Simulation summary

At the optB88-vdW//rev-vdW-DF2 level, the reaction Ir(C2H4)2(Cp)* → Ir(C2H4)2* + (Cp)* on Ir(111) precovered with 5.6 CO per nm² (cell cross-section 1.61 nm^2) (remark: the same calculation in rev-vdW-DF2 missed its lab check on clean surfaces' barriers; any barrier to entering the layer is left out; DFT didn't follow the whole path) shows a transition-state energy referenced to the vapour-phase reactant of -0.26 eV. According to RPBE//rev-vdW-DF2, SiHCl3* → SiCl3* + H* over Si-terminated NbSi2(10-12) in the presence of 3.9 CH3O per nm² (cell cross-section 1.53 nm^2) (remark: the saddle is mainly another motion than the bond's breaking) has a transition-state energy referenced to the vapour-phase reactant of 0.82 eV.